{"formula": "PtFeHf2Sb2", "sg": "I-42d", "case": "+2.4% biaxial strain in the (001) plane, other dimensions held", "xc": "hybrid DFT (HSE06)", "remark": "doubtful: two programs disagree under PBEsol", "total energy per atom referenced to zero strain [meV/atom]": 24.70}
{"formula": "YBO2Se", "sg": "Cmc21", "case": "+1.2% uniaxial strain along [010]", "xc": "DFT (r2SCAN)", "total energy per atom referenced to zero strain [meV/atom]": 0.429, "σ_uniaxial (tensile > 0) [GPa]": 0.755}
{"formula": "Ga4CuIr3La2", "sg": "P-4m2", "case": "-2% biaxial strain in the (110) plane", "xc": "HSEsol", "remark": "doubtful", "total energy per atom referenced to zero strain [meV/atom]": 1.318}
{"formula": "Li2Si3O7", "sg": "Pbcm", "case": "+1.6% uniaxial strain along [100], other dimensions held", "xc": "DFT-PBEsol", "total energy per atom referenced to zero strain [meV/atom]": 1.023, "σ_uniaxial (tensile > 0) [GPa]": 1.682}
{"formula": "ordered In0.75Ga0.25Se", "sg": "R3m", "case": "+2% biaxial strain in the (0001) plane", "xc": "rev-vdW-DF2", "total energy per atom referenced to zero strain [meV/atom]": 4.928, "half-trace of the in-plane stress tensor (compression negative) [GPa]": 1.386}
{"formula": "KAlSe2", "sg": "I4/mcm", "case": "+2.4% biaxial strain in the (001) plane, other dimensions held", "xc": "MACE-MPA-0 (machine-learned potential)", "total energy per atom referenced to zero strain [meV/atom]": 4.729, "half-trace of the in-plane stress tensor (compression negative) [GPa]": 1.075}
{"formula": "Ti3CoPt2Si3", "sg": "P3m1", "case": "+2% biaxial strain in the (0001) plane", "xc": "PET-OMAD-S (machine-learned potential)", "total energy per atom referenced to zero strain [meV/atom]": 6.458, "half-trace of the in-plane stress tensor (compression negative) [GPa]": 3.152}
{"formula": "SnPtHf6", "sg": "P-3", "case": "+4.5% biaxial strain in the (0001) plane", "xc": "DFT (r2SCAN)", "remark": "doubtful", "total energy per atom referenced to zero strain [meV/atom]": 51.83}
{"formula": "Al8Au", "sg": "I4/mmm", "case": "+0.75% biaxial strain in the (100) plane", "xc": "EAM (force field)", "total energy per atom referenced to zero strain [meV/atom]": 0.599, "half-trace of the in-plane stress tensor (compression negative) [GPa]": 0.731}
{"formula": "wurtzite CdO", "sg": "P6_3mc", "case": "+2% uniaxial strain along [11-20]", "xc": "DFT (LDA)", "total energy per atom referenced to zero strain [meV/atom]": 0.765, "σ_uniaxial (tensile > 0) [GPa]": 0.796}
{"formula": "PbPd2Sc2", "sg": "P4/mbm", "case": "-3% biaxial strain in the (110) plane", "xc": "DFT-PBEsol", "total energy per atom referenced to zero strain [meV/atom]": 17.93, "half-trace of the in-plane stress tensor (compression negative) [GPa]": -5.350}
{"formula": "AlPd7", "sg": "I4/mmm", "case": "+1.6% biaxial strain in the (001) plane", "xc": "DFT (r2SCAN)", "remark": "doubtful", "total energy per atom referenced to zero strain [meV/atom]": 3.141}
{"formula": "Mg2HfZrN4", "sg": "P2/m", "case": "-1% biaxial strain in the (001) plane", "xc": "PET-OMAD-S+D3(BJ) (machine-learned potential)", "total energy per atom referenced to zero strain [meV/atom]": 3.091, "half-trace of the in-plane stress tensor (compression negative) [GPa]": -4.658}
{"formula": "Ag5Cu", "sg": "Cmmm", "case": "+3% biaxial strain in the (001) plane, other dimensions held", "xc": "EAM (force field)", "total energy per atom referenced to zero strain [meV/atom]": 18.62, "half-trace of the in-plane stress tensor (compression negative) [GPa]": 5.631}
{"formula": "Sn3ZnPt4Ce2", "sg": "P-4m2", "case": "-1.5% biaxial strain in the (110) plane", "xc": "PET-OMat-S (machine-learned potential)", "total energy per atom referenced to zero strain [meV/atom]": 0.087, "half-trace of the in-plane stress tensor (compression negative) [GPa]": -0.114}
{"formula": "TiAl2O5", "sg": "Pnnm", "case": "+3% biaxial strain in the (010) plane", "xc": "PET-MAD-S 1.6 (machine-learned potential)", "total energy per atom referenced to zero strain [meV/atom]": 17.88, "half-trace of the in-plane stress tensor (compression negative) [GPa]": 7.886}